## the gas-phase protolysis MoO2BrF + HF → MoO2F2 + HBr
transition-state theory with Eckart tunneling on CCSD(T)//ωB97X-D3(BJ) results
remark: the same calculation in ωB97M-V missed its lab check on rates; its basis overbinds saddles with such heavy atoms, so the barrier is probably too low
log10 of the rate constant in cm³ molecule⁻¹ s⁻¹ (100 °C, high-pressure limit): -20.0
log10 of the rate constant in cm³ molecule⁻¹ s⁻¹ (200 °C, high-pressure limit): -18.6
log10 of the rate constant in cm³ molecule⁻¹ s⁻¹ (300 °C, high-pressure limit): -17.6
log10 of the rate constant in cm³ molecule⁻¹ s⁻¹ (400 °C, high-pressure limit): -16.9

## homogeneous gas reaction in which SiF₃CH₃ and Al(CH₃)₃ swap ligands to yield SiF₂(CH₃)₂ and Al(CH₃)₂F
transition-state theory with Eckart tunneling on CCSD(T)//ωB97X-D3(BJ) results
remark: not checked against measurements
log10 of the rate constant in cm³ molecule⁻¹ s⁻¹ (100 °C, high-pressure limit): -24.0
log10 of the rate constant in cm³ molecule⁻¹ s⁻¹ (200 °C, high-pressure limit): -22.2
log10 of the rate constant in cm³ molecule⁻¹ s⁻¹ (300 °C, high-pressure limit): -20.9
log10 of the rate constant in cm³ molecule⁻¹ s⁻¹ (400 °C, high-pressure limit): -20.0

## the gas-phase ligand exchange VCl4 + SiH2I2 → VCl3I + SiH2ClI
transition-state theory with Eckart tunneling on r2SCAN-D4//ωB97X-D3(BJ) results
remark: not checked against measurements
log10 of the rate constant in cm³ molecule⁻¹ s⁻¹ (100 °C, high-pressure limit): -27.7
log10 of the rate constant in cm³ molecule⁻¹ s⁻¹ (200 °C, high-pressure limit): -25.0
log10 of the rate constant in cm³ molecule⁻¹ s⁻¹ (300 °C, high-pressure limit): -23.2
log10 of the rate constant in cm³ molecule⁻¹ s⁻¹ (400 °C, high-pressure limit): -21.9

## the gas-phase protolysis TaH3Cp2 + N2H4 → TaH2(NH2NH)Cp2 + H2
transition-state theory with Eckart tunneling on PW6B95-D3(BJ)//ωB97X-D3(BJ) results
remark: the same calculation in ωB97M-V missed its lab check on rates; part of the path wasn't followed, so the barrier may be higher
log10 of the rate constant in cm³ molecule⁻¹ s⁻¹ (100 °C, high-pressure limit): -40.6
log10 of the rate constant in cm³ molecule⁻¹ s⁻¹ (200 °C, high-pressure limit): -35.0
log10 of the rate constant in cm³ molecule⁻¹ s⁻¹ (300 °C, high-pressure limit): -31.3
log10 of the rate constant in cm³ molecule⁻¹ s⁻¹ (400 °C, high-pressure limit): -28.7

## gas-phase reaction MoH2Cp2 + Si(NH2)4 → MoH2(NH2)Cp + Si(NH2)3(cyclo[CHCHCHCHCH]), second reactant: a molecular model of an amino group; surface modeled: silicon nitride
transition-state theory with Eckart tunneling on PBE0-D3(BJ)//ωB97X-D3(BJ) results
remark: not checked against measurements; another of the model's groups binds in the highest saddle, which may lie too low; a lower saddle may exist
log10 of the rate constant in cm³ molecule⁻¹ s⁻¹ (100 °C, high-pressure limit): -49.0
log10 of the rate constant in cm³ molecule⁻¹ s⁻¹ (200 °C, high-pressure limit): -42.0
log10 of the rate constant in cm³ molecule⁻¹ s⁻¹ (300 °C, high-pressure limit): -37.4
log10 of the rate constant in cm³ molecule⁻¹ s⁻¹ (400 °C, high-pressure limit): -34.2

## gas-phase chlorination of allyl(dicarbonyl)cyclopentadienylmolybdenum by BCl₃, giving dicarbonylchlorido(cyclopentadienyl)molybdenum and BCl₂CH₂CHCH₂
transition-state theory with Eckart tunneling on ωB97M-V//ωB97X-D3(BJ) results
remark: not checked against measurements
log10 of the rate constant in cm³ molecule⁻¹ s⁻¹ (100 °C, high-pressure limit): -22.4
log10 of the rate constant in cm³ molecule⁻¹ s⁻¹ (200 °C, high-pressure limit): -20.9
log10 of the rate constant in cm³ molecule⁻¹ s⁻¹ (300 °C, high-pressure limit): -19.9
log10 of the rate constant in cm³ molecule⁻¹ s⁻¹ (400 °C, high-pressure limit): -19.2

## the gas-phase silylation Rh(CH2CHCH2)3 + Si2Cl6 → Rh(CH2CHCH2)2(SiCl3) + SiCl3CH2CHCH2
transition-state theory with Eckart tunneling on ωB97M-V//ωB97X-D3(BJ) results
remark: not checked against measurements; part of the path wasn't followed, so the barrier may be higher
log10 of the rate constant in cm³ molecule⁻¹ s⁻¹ (100 °C, high-pressure limit): -31.7
log10 of the rate constant in cm³ molecule⁻¹ s⁻¹ (200 °C, high-pressure limit): -28.4
log10 of the rate constant in cm³ molecule⁻¹ s⁻¹ (300 °C, high-pressure limit): -26.3
log10 of the rate constant in cm³ molecule⁻¹ s⁻¹ (400 °C, high-pressure limit): -24.8

## bimolecular gas-phase abstraction step CH₃ + Nb(CH₃)₃Cl₂ → CH₃Cl + Nb(CH₃)₃Cl
transition-state theory with Eckart tunneling on PW6B95-D3(BJ)//ωB97X-D3(BJ) results
remark: not checked against measurements
log10 of the rate constant in cm³ molecule⁻¹ s⁻¹ (100 °C, high-pressure limit): -19.5
log10 of the rate constant in cm³ molecule⁻¹ s⁻¹ (200 °C, high-pressure limit): -18.0
log10 of the rate constant in cm³ molecule⁻¹ s⁻¹ (300 °C, high-pressure limit): -17.0
log10 of the rate constant in cm³ molecule⁻¹ s⁻¹ (400 °C, high-pressure limit): -16.3

## gas-phase insertion MoHCp(CO)3 + SiF2 → Mo(SiHF2)Cp(CO)3
transition-state theory with Eckart tunneling on PW6B95-D3(BJ)//ωB97X-D3(BJ) results
remark: the same calculation in ωB97M-V missed its lab check on rates; part of the path wasn't followed, so the barrier may be higher; may be far slower at low pressure
log10 of the rate constant in cm³ molecule⁻¹ s⁻¹ (100 °C, high-pressure limit): -26.2
log10 of the rate constant in cm³ molecule⁻¹ s⁻¹ (200 °C, high-pressure limit): -23.7
log10 of the rate constant in cm³ molecule⁻¹ s⁻¹ (300 °C, high-pressure limit): -22.1
log10 of the rate constant in cm³ molecule⁻¹ s⁻¹ (400 °C, high-pressure limit): -20.9

## the gas-phase abstraction RuF5 + CH3 → RuF4 + CH3F
transition-state theory with Eckart tunneling on ωB97M-V//ωB97X-D3(BJ) results
remark: not checked against measurements; overstated, as the saddle lies below the reactants
log10 of the rate constant in cm³ molecule⁻¹ s⁻¹ (100 °C, high-pressure limit): -9.3
log10 of the rate constant in cm³ molecule⁻¹ s⁻¹ (200 °C, high-pressure limit): -9.7
log10 of the rate constant in cm³ molecule⁻¹ s⁻¹ (300 °C, high-pressure limit): -10.1
log10 of the rate constant in cm³ molecule⁻¹ s⁻¹ (400 °C, high-pressure limit): -10.5

## protolysis of CpIn by N₂H₄ in the gas phase, giving In(NH₂NH) and cyclopentadiene
transition-state theory with Eckart tunneling on PW6B95-D3(BJ)//ωB97X-D3(BJ) results
remark: the same calculation in ωB97M-V missed its lab check on rates
log10 of the rate constant in cm³ molecule⁻¹ s⁻¹ (100 °C, high-pressure limit): -29.5
log10 of the rate constant in cm³ molecule⁻¹ s⁻¹ (200 °C, high-pressure limit): -26.1
log10 of the rate constant in cm³ molecule⁻¹ s⁻¹ (300 °C, high-pressure limit): -23.9
log10 of the rate constant in cm³ molecule⁻¹ s⁻¹ (400 °C, high-pressure limit): -22.3

## the gas-phase abstraction Sn(CH3)4 + OH → Sn(CH2)(CH3)3 + H2O
transition-state theory with Eckart tunneling on ωB97M-V//ωB97X-D3(BJ) results
log10 of the rate constant in cm³ molecule⁻¹ s⁻¹ (100 °C, high-pressure limit): -12.1
log10 of the rate constant in cm³ molecule⁻¹ s⁻¹ (200 °C, high-pressure limit): -12.1
log10 of the rate constant in cm³ molecule⁻¹ s⁻¹ (300 °C, high-pressure limit): -12.0
log10 of the rate constant in cm³ molecule⁻¹ s⁻¹ (400 °C, high-pressure limit): -11.9

## the gas-phase protolysis HfCl3F + HCl → HfCl4 + HF
transition-state theory with Eckart tunneling on CCSD(T)//ωB97X-D3(BJ) results
remark: the same calculation in ωB97M-V missed its lab check on rates; its basis overbinds saddles with such heavy atoms, so the barrier is probably too low
log10 of the rate constant in cm³ molecule⁻¹ s⁻¹ (100 °C, high-pressure limit): -17.1
log10 of the rate constant in cm³ molecule⁻¹ s⁻¹ (200 °C, high-pressure limit): -16.3
log10 of the rate constant in cm³ molecule⁻¹ s⁻¹ (300 °C, high-pressure limit): -15.7
log10 of the rate constant in cm³ molecule⁻¹ s⁻¹ (400 °C, high-pressure limit): -15.3

## gas-phase ligand exchange Ru(acac)3 + BH3 → RuH(acac)2 + BH2OC(CH3)(CHC(CH3)(O)), acac: acetylacetonate
transition-state theory with Eckart tunneling on PBE0-D3(BJ)//ωB97X-D3(BJ) results
remark: not checked against measurements; overstated, as the saddle lies below the reactants
log10 of the rate constant in cm³ molecule⁻¹ s⁻¹ (100 °C, high-pressure limit): -10.8
log10 of the rate constant in cm³ molecule⁻¹ s⁻¹ (200 °C, high-pressure limit): -11.5
log10 of the rate constant in cm³ molecule⁻¹ s⁻¹ (300 °C, high-pressure limit): -12.0
log10 of the rate constant in cm³ molecule⁻¹ s⁻¹ (400 °C, high-pressure limit): -12.3

## gas-phase abstraction Cu(P(CH3)3)(acac) + NH2 → Cu(P(CH2)(CH3)2)(acac) + NH3, acac: acetylacetonate
transition-state theory with Eckart tunneling on PW6B95-D3(BJ)//ωB97X-D3(BJ) results
remark: not checked against measurements; overstated, as the saddle lies below the reactants
log10 of the rate constant in cm³ molecule⁻¹ s⁻¹ (100 °C, high-pressure limit): -11.7
log10 of the rate constant in cm³ molecule⁻¹ s⁻¹ (200 °C, high-pressure limit): -12.3
log10 of the rate constant in cm³ molecule⁻¹ s⁻¹ (300 °C, high-pressure limit): -12.6
log10 of the rate constant in cm³ molecule⁻¹ s⁻¹ (400 °C, high-pressure limit): -12.9

## homogeneous gas reaction in which WOF₄ and SiH₂I₂ swap ligands to yield WOF₃I and SiH₂FI
transition-state theory with Eckart tunneling on PW6B95-D3(BJ)//ωB97X-D3(BJ) results
remark: not checked against measurements
log10 of the rate constant in cm³ molecule⁻¹ s⁻¹ (100 °C, high-pressure limit): -21.4
log10 of the rate constant in cm³ molecule⁻¹ s⁻¹ (200 °C, high-pressure limit): -20.0
log10 of the rate constant in cm³ molecule⁻¹ s⁻¹ (300 °C, high-pressure limit): -19.1
log10 of the rate constant in cm³ molecule⁻¹ s⁻¹ (400 °C, high-pressure limit): -18.4

## homogeneous gas reaction in which RhF₆ and TiCl₄ swap ligands to yield RhClF₅ and TiCl₃F
transition-state theory with Eckart tunneling on r2SCAN-D4//ωB97X-D3(BJ) results
remark: not checked against measurements; in ωB97M-V at 300 °C it's limited by collisions, so only an upper bound; overstated, as the saddle lies below the reactants; the pair may be trapped as a complex
log10 of the rate constant in cm³ molecule⁻¹ s⁻¹ (100 °C, high-pressure limit): -15.4
log10 of the rate constant in cm³ molecule⁻¹ s⁻¹ (200 °C, high-pressure limit): -15.0
log10 of the rate constant in cm³ molecule⁻¹ s⁻¹ (300 °C, high-pressure limit): -14.7
log10 of the rate constant in cm³ molecule⁻¹ s⁻¹ (400 °C, high-pressure limit): -14.5

## gas-phase abstraction Cu(P(CH3)3)(acac) + CH3 → Cu(P(CH2)(CH3)2)(acac) + CH4, acac: acetylacetonate
transition-state theory with Eckart tunneling on r2SCAN-D4//ωB97X-D3(BJ) results
remark: not checked against measurements
log10 of the rate constant in cm³ molecule⁻¹ s⁻¹ (100 °C, high-pressure limit): -17.4
log10 of the rate constant in cm³ molecule⁻¹ s⁻¹ (200 °C, high-pressure limit): -16.7
log10 of the rate constant in cm³ molecule⁻¹ s⁻¹ (300 °C, high-pressure limit): -16.2
log10 of the rate constant in cm³ molecule⁻¹ s⁻¹ (400 °C, high-pressure limit): -15.8

## the gas-phase protolysis MoBr4 + HN(CH3)2 → Mo(N(CH3)2)Br3 + HBr
transition-state theory with Eckart tunneling on PBE0-D3(BJ)//ωB97X-D3(BJ) results
remark: the same calculation in ωB97M-V missed its lab check on rates
log10 of the rate constant in cm³ molecule⁻¹ s⁻¹ (100 °C, high-pressure limit): -16.5
log10 of the rate constant in cm³ molecule⁻¹ s⁻¹ (200 °C, high-pressure limit): -16.0
log10 of the rate constant in cm³ molecule⁻¹ s⁻¹ (300 °C, high-pressure limit): -15.6
log10 of the rate constant in cm³ molecule⁻¹ s⁻¹ (400 °C, high-pressure limit): -15.3

## gas-phase protolysis Sc(Me-amd)Cp2 + HCl → Sc(Me-amd)CpCl + CpH, Me-amd: N,N'-dimethylacetamidinate
transition-state theory with Eckart tunneling on r2SCAN-D4//ωB97X-D3(BJ) results
remark: the same calculation in ωB97M-V missed its lab check on rates; a lower saddle may exist
log10 of the rate constant in cm³ molecule⁻¹ s⁻¹ (100 °C, high-pressure limit): -16.1
log10 of the rate constant in cm³ molecule⁻¹ s⁻¹ (200 °C, high-pressure limit): -15.6
log10 of the rate constant in cm³ molecule⁻¹ s⁻¹ (300 °C, high-pressure limit): -15.3
log10 of the rate constant in cm³ molecule⁻¹ s⁻¹ (400 °C, high-pressure limit): -15.0

## protonolysis reaction Ta(OH)₂F₃(g) + H₂O(g) → Ta(OH)₃F₂(g) + HF(g)
transition-state theory with Eckart tunneling on r2SCAN-D4//ωB97X-D3(BJ) results
remark: the same calculation in ωB97M-V missed its lab check on rates
log10 of the rate constant in cm³ molecule⁻¹ s⁻¹ (100 °C, high-pressure limit): -15.8
log10 of the rate constant in cm³ molecule⁻¹ s⁻¹ (200 °C, high-pressure limit): -14.9
log10 of the rate constant in cm³ molecule⁻¹ s⁻¹ (300 °C, high-pressure limit): -14.4
log10 of the rate constant in cm³ molecule⁻¹ s⁻¹ (400 °C, high-pressure limit): -14.1

## the gas-phase oxidative addition CoCl2 + CH3OH → CoH(CH3O)Cl2
transition-state theory with Eckart tunneling on r2SCAN-D4//ωB97X-D3(BJ) results
remark: the same calculation in ωB97M-V missed its lab check on rates; needs a change of spin, so may be far slower; may be far slower at low pressure; a path in another spin may be far faster
log10 of the rate constant in cm³ molecule⁻¹ s⁻¹ (100 °C, doublet path, high-pressure limit): -35.2
log10 of the rate constant in cm³ molecule⁻¹ s⁻¹ (200 °C, doublet path, high-pressure limit): -30.6
log10 of the rate constant in cm³ molecule⁻¹ s⁻¹ (300 °C, doublet path, high-pressure limit): -27.5
log10 of the rate constant in cm³ molecule⁻¹ s⁻¹ (400 °C, doublet path, high-pressure limit): -25.3

## the gas-phase ligand exchange B(CH3)3 + GeH4 → BH(CH3)2 + GeH3CH3
transition-state theory with Eckart tunneling on PW6B95-D3(BJ)//ωB97X-D3(BJ) results
remark: not checked against measurements
log10 of the rate constant in cm³ molecule⁻¹ s⁻¹ (100 °C, high-pressure limit): -33.6
log10 of the rate constant in cm³ molecule⁻¹ s⁻¹ (200 °C, high-pressure limit): -29.4
log10 of the rate constant in cm³ molecule⁻¹ s⁻¹ (300 °C, high-pressure limit): -26.6
log10 of the rate constant in cm³ molecule⁻¹ s⁻¹ (400 °C, high-pressure limit): -24.7

## the gas-phase ligand exchange NiCl2 + SiH(CH3)3 → NiHCl + SiCl(CH3)3
transition-state theory with Eckart tunneling on r2SCAN-D4//ωB97X-D3(BJ) results
remark: not checked against measurements
log10 of the rate constant in cm³ molecule⁻¹ s⁻¹ (100 °C, high-pressure limit): -17.3
log10 of the rate constant in cm³ molecule⁻¹ s⁻¹ (200 °C, high-pressure limit): -16.5
log10 of the rate constant in cm³ molecule⁻¹ s⁻¹ (300 °C, high-pressure limit): -16.0
log10 of the rate constant in cm³ molecule⁻¹ s⁻¹ (400 °C, high-pressure limit): -15.6

## gas-phase abstraction reaction of O atoms with Al(CH₃)₃ to give Al(CH₂)(CH₃)₂ and OH
transition-state theory with Eckart tunneling on r2SCAN-D4//ωB97X-D3(BJ) results
remark: in ωB97M-V at 300 °C it's limited by collisions, so only an upper bound; overstated, as the saddle lies below the reactants; the pair may be trapped as a complex
log10 of the rate constant in cm³ molecule⁻¹ s⁻¹ (100 °C, high-pressure limit): -9.2
log10 of the rate constant in cm³ molecule⁻¹ s⁻¹ (200 °C, high-pressure limit): -9.2
log10 of the rate constant in cm³ molecule⁻¹ s⁻¹ (300 °C, high-pressure limit): -9.1
log10 of the rate constant in cm³ molecule⁻¹ s⁻¹ (400 °C, high-pressure limit): -9.1

## the gas-phase abstraction SiH(CH3)3 + NH2 → SiH(CH2)(CH3)2 + NH3
transition-state theory with Eckart tunneling on CCSD(T)//ωB97X-D3(BJ) results
remark: this method's rates of abstraction were about tenfold off measurements
log10 of the rate constant in cm³ molecule⁻¹ s⁻¹ (100 °C, high-pressure limit): -17.1
log10 of the rate constant in cm³ molecule⁻¹ s⁻¹ (200 °C, high-pressure limit): -16.4
log10 of the rate constant in cm³ molecule⁻¹ s⁻¹ (300 °C, high-pressure limit): -15.8
log10 of the rate constant in cm³ molecule⁻¹ s⁻¹ (400 °C, high-pressure limit): -15.4

## homogeneous gas reaction in which WO₂Cl₂ and GeH₄ swap ligands to yield WH(O)₂Cl and GeH₃Cl
transition-state theory with Eckart tunneling on CCSD(T)//ωB97X-D3(BJ) results
remark: not checked against measurements; its basis overbinds saddles with such heavy atoms, so the barrier is probably too low
log10 of the rate constant in cm³ molecule⁻¹ s⁻¹ (100 °C, high-pressure limit): -30.2
log10 of the rate constant in cm³ molecule⁻¹ s⁻¹ (200 °C, high-pressure limit): -26.7
log10 of the rate constant in cm³ molecule⁻¹ s⁻¹ (300 °C, high-pressure limit): -24.3
log10 of the rate constant in cm³ molecule⁻¹ s⁻¹ (400 °C, high-pressure limit): -22.6

## protonolysis reaction WCl₄F₂(g) + HF(g) → WCl₃F₃(g) + HCl(g)
transition-state theory with Eckart tunneling on CCSD(T)//ωB97X-D3(BJ) results
remark: the same calculation in ωB97M-V missed its lab check on rates; its basis overbinds saddles with such heavy atoms, so the barrier is probably too low
log10 of the rate constant in cm³ molecule⁻¹ s⁻¹ (100 °C, high-pressure limit): -23.5
log10 of the rate constant in cm³ molecule⁻¹ s⁻¹ (200 °C, high-pressure limit): -21.3
log10 of the rate constant in cm³ molecule⁻¹ s⁻¹ (300 °C, high-pressure limit): -19.8
log10 of the rate constant in cm³ molecule⁻¹ s⁻¹ (400 °C, high-pressure limit): -18.8

## gas-phase protolysis Mo(CH2CHCH2)Cp(CO)2 + HN(CH3)2 → Mo(N(CH3)2)Cp(CO)2 + CH3CHCH2
transition-state theory with Eckart tunneling on r2SCAN-D4//ωB97X-D3(BJ) results
remark: the same calculation in ωB97M-V missed its lab check on rates
log10 of the rate constant in cm³ molecule⁻¹ s⁻¹ (100 °C, high-pressure limit): -26.3
log10 of the rate constant in cm³ molecule⁻¹ s⁻¹ (200 °C, high-pressure limit): -24.0
log10 of the rate constant in cm³ molecule⁻¹ s⁻¹ (300 °C, high-pressure limit): -22.4
log10 of the rate constant in cm³ molecule⁻¹ s⁻¹ (400 °C, high-pressure limit): -21.2

## gas-phase oxidative addition Rh(EtCp) + CH3OH → RhH(CH3O)(EtCp)
transition-state theory with Eckart tunneling on ωB97M-V//ωB97X-D3(BJ) results
remark: this method missed its lab check on rates; needs a change of spin, so may be far slower; another path, which needs no crossing of spins, may set the rate; may be far slower at low pressure
log10 of the rate constant in cm³ molecule⁻¹ s⁻¹ (100 °C, singlet path, high-pressure limit): -17.5
log10 of the rate constant in cm³ molecule⁻¹ s⁻¹ (200 °C, singlet path, high-pressure limit): -17.2
log10 of the rate constant in cm³ molecule⁻¹ s⁻¹ (300 °C, singlet path, high-pressure limit): -16.9
log10 of the rate constant in cm³ molecule⁻¹ s⁻¹ (400 °C, singlet path, high-pressure limit): -16.7

## the gas-phase protolysis SnH2Cl2 + H2 → SnH3Cl + HCl
transition-state theory with Eckart tunneling on ωB97M-V//ωB97X-D3(BJ) results
remark: this method missed its lab check on rates
log10 of the rate constant in cm³ molecule⁻¹ s⁻¹ (100 °C, high-pressure limit): -36.5
log10 of the rate constant in cm³ molecule⁻¹ s⁻¹ (200 °C, high-pressure limit): -31.3
log10 of the rate constant in cm³ molecule⁻¹ s⁻¹ (300 °C, high-pressure limit): -27.9
log10 of the rate constant in cm³ molecule⁻¹ s⁻¹ (400 °C, high-pressure limit): -25.4

## protolysis reaction ReF₆(g) + (CH₃)₃CNH₂(g) → Re((CH₃)₃CNH)F₅(g) + HF(g)
transition-state theory with Eckart tunneling on PBE0-D3(BJ)//ωB97X-D3(BJ) results
remark: the same calculation in ωB97M-V missed its lab check on rates; strong spin-orbit coupling is left out
log10 of the rate constant in cm³ molecule⁻¹ s⁻¹ (100 °C, high-pressure limit): -21.8
log10 of the rate constant in cm³ molecule⁻¹ s⁻¹ (200 °C, high-pressure limit): -20.5
log10 of the rate constant in cm³ molecule⁻¹ s⁻¹ (300 °C, high-pressure limit): -19.7
log10 of the rate constant in cm³ molecule⁻¹ s⁻¹ (400 °C, high-pressure limit): -19.0